Simulation summary

HSE06+D3(BJ) gives V_S+H near the h-BN/1L-MoS2 interface (within 1L MoS2, 1.5 Å away from interface no. 1) (remark: one site in one model; this method missed its lab check) an isotropic Mo-95 hyperfine coupling of the atom with the most spin (charge state -2) of 59.3 MHz.